Computed values

## PaPt₄Ge₁₂ (Im3̄)
r2SCAN results
calculated band gap: 0.00 eV

## RbNa₃HF₃ (Pm3̄m), start: r²SCAN
G0W0@r2SCAN results
least direct gap by G0W0 from r2SCAN: 8.53 eV
excess of the least direct gap over the band gap by G0W0 from r2SCAN: 0.13 eV

## Ca₃PN (R3̄c)
r2SCAN results
density: 2.64 g/cm³
energy above competing phases: 11 meV/atom
cohesive energy: 4.12 eV/atom

## NbMnCo₂ (Fm3̄m)
phonons alone in PBEsol, with the spins held in order, at 300 K results
phonon-limited resistivity at 300 K: 15.73 μΩ cm
phonon-limited mean free path of electrons at 300 K: 13.6 nm

## LiBeGe (P-6m2)
PBEsol results
volume: 13.4 Å³ per atom

## SrCu4Sn2 (I4/mcm)
r2SCAN results
formation energy: -0.23 eV per atom

## SbTe (P3̄m1)
r2SCAN+rVV10 results
formation energy: -0.11 eV per atom

## SrAuSi₃ (P4/nmm)
r2SCAN results
volume: 19.5 Å³ per atom

## Na₂(H₂O₂)₂(O₂) (C2/m)
HSE06 results
formation energy: -0.73 eV per atom

## tetragonal ZrOS (P4/nmm), temperature: 300, carriers: holes, doping: 19
derived from HSE06 and from r2SCAN's bands with HSE06's correction to the gap (with spin-orbit coupling) results
calculated band gap with spin-orbit coupling: 1.61 eV

## YAgHg (P6̄m2)
r2SCAN+rVV10 results
spin polarisation of the current, negative for the minority spin: 0.0 %
root-mean-square Fermi velocity: 5.69 10⁵ m/s
lowest plasma frequency of any direction: 4.06 eV
resistivity times mean free path: 16.9 10⁻¹⁶ Ω m²
resistivity times mean free path, along the best axis: 13.6 10⁻¹⁶ Ω m²
resistivity times mean free path, along the worst axis: 19.4 10⁻¹⁶ Ω m²

## FeBe3 (P63/mmc)
r2SCAN results
formation energy: -0.10 eV per atom